{"compound": "K2ZrTe3O12", "space_group": "R-3m", "method": "r2SCAN", "formation energy from the elements [eV per atom]": -1.74}
{"compound": "BaCuGa3", "space_group": "No. 107", "method": "r2SCAN", "formation energy from the elements [eV per atom]": -0.39}
{"compound": "Sr2Ru12P7", "space_group": "P-6", "method": "r2SCAN", "formation energy from the elements [eV per atom]": -0.66}
{"compound": "Cu3Al", "space_group": "No. 123", "method": "r2SCAN", "formation energy from the elements [eV per atom]": -0.19, "observed": "Cu3Al (phase not stated): formation enthalpy = -16.8 kcal/mol (298 K)"}
{"compound": "LuYSi2O7", "space_group": "No. 5", "method": "r2SCAN", "formation energy from the elements [eV per atom]": -3.50}
{"compound": "Pd2Pt3Cu2", "space_group": "No. 12", "method": "r2SCAN", "formation energy from the elements [eV per atom]": -0.10}
{"compound": "La2Ir4InGa3", "space_group": "No. 115", "method": "r2SCAN", "formation energy from the elements [eV per atom]": -0.75}
{"compound": "Ca3Au2Zn9", "space_group": "No. 71", "method": "r2SCAN", "formation energy from the elements [eV per atom]": -0.37}